First-principles data

crystal, system, functional, remark, result
polar orthorhombic (Pca21) Hf0.75Zr0.25O2 with Si on 3.12% of the cation sites, "stress-free, one Hf23Zr8SiO64 SQS, monodomain, 1 = long axis, 3 = polarization direction with fluorite as the nonpolar reference", r²SCAN+rVV10, not checked against measurements, "d33 -2.4 pm/V; d31 -4.6 pm/V; d32 -1.8 pm/V; d15 -5.0 pm/V; d24 13.7 pm/V; clamped-film piezoelectric coefficient d33,f along c -4.03 pm/V"
polar orthorhombic (Pca21) HfO2 with Se on 3.12% of the anion sites, "stress-free, Hf32O62Se2 cell, single domain, axis 1 the long one and 3 along the polarization as counted from fluorite", GGA-PBEsol, not checked against measurements, "d33 -2.8 pm/V; d31 -0.4 pm/V; d32 -4.2 pm/V; d15 -2.4 pm/V; d24 11.3 pm/V; clamped-film piezoelectric coefficient d33,f along c -4.49 pm/V"
polar Pca2₁ HfO2 with cation-site fractions of 9.38% Sc and 9.38% V, "stress-free, one Hf26Sc3V3O64 SQS, monodomain, 1 = long axis, 3 = polarization direction with fluorite as the nonpolar reference", DFT-LDA, "not checked against measurements; uncertain, as one strain is very soft; functionals disagree widely", d33 -2.3 pm/V
polar Pca2₁ HfO2 with cation-site fractions of 3.12% Sr and 6.25% Ta, "stress-free, one Hf29Ta2SrO64 SQS, monodomain, 1 = long axis, 3 = polarization direction with fluorite as the nonpolar reference", r²SCAN, not checked against measurements, "d33 -1.6 pm/V; d31 -4.5 pm/V; d32 -1.6 pm/V; d15 -3.1 pm/V; d24 7.4 pm/V; clamped-film piezoelectric coefficient d33,f along c -3.30 pm/V"